Calculated properties

crystal, case, method, remark, min. W-H bond distance [Å], maximum bond distance r_max(W–H) [Å], min. W-W bond distance [Å], W-W bond length (max) [Å], shortest W–B bond length to the adsorbate [Å], length of the longest tungsten–boron bond to the adsorbed species [Å]
adsorbate-free W(110), "surface W atom (bonded to 2 H and 10 W, and to 2 B of the adsorbate; 0.1 Å above the adsorbate-free surface's top heavy atom) beside reacted B2H6 (split into BH3 (on W), BH2 (on W) and H (on W)), coverage 0.88 per nm²", r2SCAN+rVV10, other products may be lower, 1.89, 2.08, 2.73, 3.19, 2.37, 2.80